With r2SCAN, we obtain for monoclinic Mg3Zn2O5 (#12) (+1.5% (010) biaxial strain) (remark: without LO-TO splitting) a maximum zone-center phonon frequency (no LO-TO splitting) of 557 cm-1.
With PET-OMAD-S (machine-learned potential), we obtain for hexagonal TaRu5 (#189) (remark: without LO-TO splitting) a maximum zone-center phonon frequency (no LO-TO splitting) of 223 cm-1.
With Stillinger-Weber (force field), we obtain for monoclinic ZnHgSe2 (#8) (uniaxial [001] strain of +2%) (remark: without LO-TO splitting) a maximum zone-center phonon frequency (no LO-TO splitting) of 311 cm-1.
With HSE06, we obtain for trigonal CaNi2AgZn2 (#164) (remark: without LO-TO splitting) a maximum zone-center phonon frequency (no LO-TO splitting) of 213 cm-1.
With LDA, we obtain for WMoRu2 (P4/mmm) (remark: without LO-TO splitting) a maximum zone-center phonon frequency (no LO-TO splitting) of 220 cm-1.
With GFN1-xTB (tight binding), we obtain for orthorhombic GeSiC (#44) (uniaxial [100] strain of -1.5%) (remark: without LO-TO splitting) a maximum zone-center phonon frequency (no LO-TO splitting) of 582 cm-1.
With PET-OMAD-S (machine-learned potential), we obtain for trigonal NaLiBe2Sb2 (#164) (uniaxial [11-20] strain of +2.4%) (remark: without LO-TO splitting) a maximum zone-center phonon frequency (no LO-TO splitting) of 460 cm-1.
With vdW-DF-cx, we obtain for trigonal Na2ThAs2 (#164) (remark: without LO-TO splitting) a maximum zone-center phonon frequency (no LO-TO splitting) of 197 cm-1.
Calculations on rhombohedral AuLiF6 (#148) with r2SCAN (remark: without LO-TO splitting) yield a maximum zone-center phonon frequency (no LO-TO splitting) of 627 cm-1.
With HSE06, we obtain for Ag5Sn (C2) (remark: doubtful: this method may have relaxed the cell to another structure than the given one; without LO-TO splitting) a maximum zone-center phonon frequency (no LO-TO splitting) of 153 cm-1.
With PET-OMat-S (machine-learned potential), we obtain for tetragonal ZrTi2AlIn2 (#139) (remark: without LO-TO splitting) a maximum zone-center phonon frequency (no LO-TO splitting) of 311 cm-1.
Calculations on trigonal LuAlWO6 (#149) with PET-MAD-S 1.6 (machine-learned potential) (remark: without LO-TO splitting) yield a maximum zone-center phonon frequency (no LO-TO splitting) of 806 cm-1.